r2SCAN+rVV10 predicts that the ZnSnSb2 (100)/CdTe (100) heterointerface, fit 2 (remark: not checked against measurements) has a valence band lineup (ZnSnSb2 measured from CdTe) of 0.98 eV and a conduction band lineup (ZnSnSb2 measured from CdTe) of 0.11 eV.
r2SCAN+rVV10 with HSE06 band edges predicts that a Ni3Se2 (10-11) contact on hexagonal BN (0001) (remark: this method failed a lab check: a barrier's change between two metals on one substrate) has a ΦBn of 3.21 eV and a ΦBp of 2.31 eV.
r2SCAN+rVV10 with HSE06 band edges predicts that the Te (10-10)/Zn2SnO4 (010) [spinel (110)] heterointerface has a valence band lineup (Te measured from Zn2SnO4) of 2.29 eV and a conduction band lineup (Te measured from Zn2SnO4) of -0.11 eV.
r2SCAN+rVV10 gives an Ag (001) coating on N-terminated antiperovskite-structured Ti3AlN (001) an interfacial work of separation of 1.73 J m-2, a min(W_sep, 2γ_metal) of 1.73 J m-2, a Young's contact angle of 70 degrees and an interlayer distance at the interface of 2.33 angstrom.
r2SCAN+rVV10 predicts that ZnSb (001) grown on 6H SiC (10-10) has a shortest nearest-neighbour distance across the interface of 2.00 angstrom.
r2SCAN with HSE06 band edges predicts that PtIn2 on an InGaP2 (110) substrate (remark: this method failed its lab check) has a ΦBn of 1.02 eV and a ΦBp of 0.71 eV.
r2SCAN+rVV10 with HSE06 band edges predicts that Fm-3m Rb2TeCl6(110) on Cmcm CaPtO3(110) has a valence band lineup (Rb2TeCl6 measured from CaPtO3) of -0.26 eV and a conduction band lineup (Rb2TeCl6 measured from CaPtO3) of -0.29 eV.
r2SCAN+rVV10 predicts that a NiAl (110) coating on orthorhombic perovskite-structured SrHfO3 (001) (remark: this method failed a lab check: a work of adhesion's change between two substrates) has an interfacial work of separation of 1.55 J m-2, a min(W_sep, 2γ_metal) of 1.55 J m-2 and a Young's contact angle of 103 degrees.
r2SCAN+rVV10 with HSE06 band edges predicts that a NiAl (110) coating on Zr-terminated orthorhombic perovskite-structured SrZrO3 (101) has a ΦBn of 2.06 eV.
r2SCAN+rVV10 gives an Ag (111) coating on TiSi2 (010) (C54 type) an interfacial work of separation of 2.11 J m-2, a min(W_sep, 2γ_metal) of 2.11 J m-2, a Young's contact angle of 45 degrees and an interlayer distance at the interface of 1.78 angstrom.
r2SCAN+rVV10 gives TiAl (101) grown on ScAl3C3 (0001) a shortest nearest-neighbour distance across the interface of 2.85 angstrom and an interface dipole potential step ΔV of 2.03 eV.
r2SCAN+rVV10 gives V2MoO8 (010) grown on hexagonal CuI (10-10) an interfacial work of separation of 0.63 J m-2, a shortest nearest-neighbour distance across the interface of 1.90 angstrom and an interface dipole potential step ΔV of 2.10 eV.
r2SCAN with HSE06 band edges gives Hf3Si2 on a Si (001) substrate, with As segregation (remark: this method failed its lab check) a ΦBn of 0.24 eV and a ΦBp of 0.88 eV.
r2SCAN+rVV10 with HSE06 band edges gives a WC (11-20) contact on CaPtF6 (01-12) (remark: this method failed a lab check: a barrier's change between two metals on one substrate) a ΦBn of 1.03 eV and a ΦBp of 3.62 eV.
r2SCAN+rVV10 predicts that Pa-3 PdAs2(100) on P42/mnm FeGa3(001) (remark: this method failed a lab check: work of separation) has an interfacial work of separation of 1.88 J m-2.
r2SCAN+rVV10 predicts that hexagonal CuAlO2 (11-20) grown on HfO2 (011) [Pbca] has an interfacial work of separation of 2.03 J m-2, a shortest nearest-neighbour distance across the interface of 1.77 angstrom and an interface dipole potential step ΔV of -0.32 eV.